Simulation summary

crystal; symmetry; functional; remark; E_form [eV/atom]
MoTi3Si4; Pmm2, orthorhombic; DFT (r2SCAN); -; -0.41
In2Ga3P3S3; Pmm2, orthorhombic; hybrid DFT (HSE06); doubtful: it includes the strain energy of another functional's geometry; -0.57
BaCaAg4Sn4; Cmmm; hybrid DFT (HSE06); -; -0.35
Hf4Pd; I4/mmm, tetragonal; BLYP; doubtful: it includes the strain energy of another functional's geometry; -0.28
PtNiSi2; P4mm, tetragonal; DFT (r2SCAN); -; -0.46
Sn2MnTe4; C2/m; DFT (r2SCAN); -; -0.28
HfWGeSi3; P4mm, tetragonal; DFT (r2SCAN); -; -0.21
BaZnGa; P-6m2, hexagonal; rSCAN; -; -0.34
Sc2CoPt3Ag2; Fmmm, orthorhombic; DFT-PBEsol; -; -0.62
InRu2Al3; P4/mmm, tetragonal; DFT-PBEsol; -; -0.41
MgY2S3; P-3m1, trigonal; DFT-PBEsol; -; -1.91
NbSi; Cmcm, orthorhombic; OFR2; doubtful: it includes the strain energy of another functional's geometry; -0.56